1. tetragonal CuBS2 [#122], under uniaxial strain of +0.5% in the [110] direction: DFT (PBEsol) lowest q = 0 optical phonon frequency ν_opt (minus sign if imaginary) 102.0 cm-1, one-third of the trace of the high-frequency dielectric tensor 8.655, directionally averaged long-wavelength refractive index 2.942
2. monoclinic In3GaSe3S [#8], pressurized to 4 GPa: PET-MAD-S 1.6+D3(BJ) (machine-learned potential) lowest q = 0 optical phonon frequency ν_opt (minus sign if imaginary) 42.82 cm-1
3. tetragonal Fe2B [I4/mcm], at 4 GPa: r2SCAN meta-GGA lowest q = 0 optical phonon frequency ν_opt (minus sign if imaginary) -135.1 cm-1
4. hexagonal CsNbS2 [#187]: MACE-MPA-0+D3(BJ) (machine-learned potential) lowest q = 0 optical phonon frequency ν_opt (minus sign if imaginary) 69.79 cm-1